Calculated properties

compound & system & functional & remark & result \\
\hline
OH-terminated SiO$_{2}$(101) (α-cristobalite, single silanols, 4.9 OH nm⁻²) & etch step (*O)SiF(CH3)2 + HF(g) → *OH + SiF2(CH3)2(g) (HF breaking the last Si-O back bond), cell area 1.63 nm² & HSE06-D3(BJ)//r2SCAN+rVV10 with a CCSD(T) cluster correction & not checked against measurements & adsorption energy before reaction (negative if bound) -0.62 eV; reaction energy (from the separated reactants to the separated products) 0.06 eV; reaction energy (from the separated reactants to the adsorbed products, before desorption) -0.43 eV; desorption energy of the gaseous product 0.49 eV \\
Ge(111) capped by a monolayer of Br, one on each topmost Ge & etch step (*Ge)3GeBr + H2O(g) → (*Ge)2GeBr(OH) + *GeH (H2O breaking the Ge-Ge back bond), 1.25 nm² supercell & RPBE//r2SCAN+rVV10 & not checked against measurements & adsorption energy before reaction (negative if bound) 0.04 eV; reaction energy (from the separated reactants to the product) 1.99 eV \\
H-terminated Si(100)-(2×1) (one H per dimer atom) & etch step (*Si)2(*SiH)SnH + H2O2(g) → (*Si)(*SiH)SnH(OH) + *Si(OH) (H2O2 breaking the Sn-Si back bond; Sn in place of the reacting Si atom), cell area 1.18 nm² & r2SCAN+rVV10 & not checked against measurements & adsorption energy before reaction (negative if bound) -0.33 eV; reaction energy (from the separated reactants to the product) -3.86 eV \\
(0001) surface of β-Si$_{3}$N$_{4}$ covered by 6.0 NH$_{2}$ and 6.0 NH per nm² & reaction N-H* + Ni(iPr-amd)2 → N-Ni(iPr-amd)* + HiPr-amd (first ligand exchange; iPr-amd = N,N'-diisopropylacetamidinato), 1.50 nm² supercell & r2SCAN+rVV10 & not checked against measurements & adsorption energy before reaction (negative if bound) -1.07 eV; reaction energy (from the separated reactants to the separated products) 0.76 eV; reaction energy (from the separated reactants to the separated products, at the best site found) -0.17 eV; reaction energy (from the separated reactants to the adsorbed products, before desorption) -0.51 eV; desorption energy of the gaseous product 1.26 eV \\